Computed values

formula & symmetry & system & functional & remark & result & experiment \\
\hline
lanthanum aluminum oxide La3AlO & Pm-3m & - & HSE06 & - & DOS within ~0.4 eV of EF 0.494 states/eV per atom & - \\
magnesium cadmium zinc oxide MgCdZn2O4 & Pm & point defect N_{O} (next to 2 Cd, 1 Mg and 1 Zn), N doping level: 6.25% & r²SCAN & - & total spin moment ms of the cell 1 Bohr magnetons; max. atomic spin moment ms 0.507 Bohr magnetons & - \\
alpha-plumbic oxide & Pbcn & point defect In_{Pb}, 1 out of 8 & SCAN+rVV10 & - & total spin moment ms of the cell 1.035 Bohr magnetons; max. atomic spin moment ms 0.422 Bohr magnetons & - \\
Ag-Cu compound Ag5Cu3 & C2/m & (100)-oriented surface, film thickness 9.0 Å & r²SCAN & - & E_vac − EF 4.22 eV & - \\
Ba-Mg-In compound Ba2Mg6In & C2/m & - & HISS & doubtful & DOS within ~0.2 eV of EF 0.449 states/eV per atom & - \\
Zr-Ru-Ga compound Zr3Ru4Ga & R-3m & point defect In_{Ga}, 1 out of 4 & HSE06 & - & substitutional energy 0.60 eV & - \\
Ba-Rh-Au-Zn compound Ba4Rh2AuZn & P-6m2 & - & HSE06 & - & calculated energy gap 0.00 eV & - \\
Zr4CuSe4S4 & I-4m2 & - & r²SCAN & - & a-axis length 7.464 Å; lattice parameter c 10.56 Å & - \\
ZrV2O7 & Pa-3 & Br substituting for O (next to 1 V), 1 in 28 & MS1 & doubtful & calculated max. energy gap near EF 1.959 eV & undoped ZrV2O7 (Pa-3): optical gap = 2.05 eV (ceramic, 298 K, UV-vis absorption) \\
Cd5HgS3Se3 & Cm & - & LDA & doubtful: it includes the strain energy of another functional's geometry & mixing enthalpy with respect to R3m Hg2SSe and R3m Cd2SSe 1.381 meV atom⁻¹ & - \\
Ta-Ni compound Ta3Ni2 & I4/mmm & - & HSE06 & - & calculated energy gap 0.00 eV & - \\
Ti3WIr2 & - & (110) film, about 9 Å thick ({110} on the underlying cubic axes) & r²SCAN & - & E_vac − EF 4.48 eV & - \\
cesium rubidium technetium oxide Cs2RbTcO4 & I-42m & - & HSE06 & - & formation energy per atom -1.56 eV per atom & - \\
SrCoO6At & P312 & - & HISS+SOC & - & calculated lowest direct bandgap 3.944 eV & - \\
lithium manganese fluoride LiMnF4 & P2_1/c & (010)-oriented surface, film thickness 9.3 Å & r²SCAN+rVV10 & - & max. atomic spin moment ms 3.430 Bohr magnetons & - \\
Mn-Al compound MnAl3 & P4_2/mnm & (100)-oriented surface, film thickness 12.4 Å & HSE06 & - & total magnetic moment per atom 0.63 Bohr magnetons per atom & - \\
ZrPdZn11 & P-1 & neutral Pd-on-Zn antisite (next to 1 Pd, 9 Zn and 2 Zr), 26-atom cell & r²SCAN+D3(BJ)-ATM & - & DOS within ~0.4 eV of EF 0.319 states/eV per atom & - \\
Hf2TaS5Te & Cm & two-dimensional (2D) nanosheet, 1L & LDA & - & DOS within ~0.2 eV of EF 0.368 states/eV per atom & - \\
Tl3NbS4 & I-43m & - & HSE06 & - & calculated max. energy gap near EF 3.199 eV; calculated energy gap between occupied and unoccupied states 3.199 eV & optical gap = 2.5 eV (optical transmittance edge) \\
Ag-Au-Sn compound AgAuSn & F-43m & neutral point defect Sn_{i}, supercell of 24 atoms & PBEsol & - & DOS within ~0.4 eV of EF 0.337 states/eV per atom & - \\
rutile vanadium(IV) oxide & - & point defect H_{O}, 1 out of 16 & r²SCAN+rVV10 & - & substitutional energy 3.35 eV & - \\
palladium telluride Pd2Te & I4/mmm & (001)-oriented surface, film thickness 16.5 Å & rev-vdW-DF2 & - & calculated energy gap 0.00 eV & - \\
titanium molybdenum silicide Ti3MoSi4 & Cmc2_1 & neutral point defect B_{i}, supercell of 32 atoms & MS-PBEl & - & DOS within ~0.4 eV of EF 0.535 states/eV per atom & - \\
Sc-Au-Sn compound ScAuSn & P6_3mc & (10-10)-oriented surface, film thickness 11.8 Å & r²SCAN+D3(BJ)-ATM & - & DOS within ~0.2 eV of EF 0.423 states/eV per atom & - \\